First-principles data

amorphous InGaZnO₄ with a low mass density of 5.53 g cm⁻³, Zn atom (bonded to 3 O; to 4 O without the defect; 2.94 Å from the defect) at interstitial H (charge -1; as a hydroxyl; nearest metals Ga at 2.3 Å, Zn at 2.6 Å, In at 2.8 Å, In at 2.8 Å and Zn at 2.9 Å) / r²SCAN (remark: such values missed their lab check; a learned potential made the glass; it may ionize in a larger cell; metals trap two of the electrons, and in HSE06 such forms are almost never as stable as charge +1; includes a lasting rearrangement of the glass) / quadrupole coupling C_Q of ⁶⁷Zn 58.6 MHz / field-gradient asymmetry η 0.18
amorphous multicomponent oxide with In, Ga and Zn cations in a mole ratio of 1:3:6, Zn atom (bonded to 3 O and 1 H; to 4 O without the defect; 1.93 Å from the defect) at an O vacancy holding one H (charge -1; as H on metal; the missing O was bonded to 2 In, 1 Ga and 1 Zn; nearest metals In at 2.0 Å, Zn at 2.0 Å, Ga at 2.5 Å, In at 2.6 Å and Zn at 3.1 Å) / LAK on r2SCAN geometries (remark: such values missed their lab check; a learned potential made the glass; the structure isn't a minimum in HSE06; metals trap two of the electrons, and in HSE06 such forms are almost never as stable as charge +1; includes a lasting rearrangement of the glass) / quadrupole coupling C_Q of ⁶⁷Zn 42.3 MHz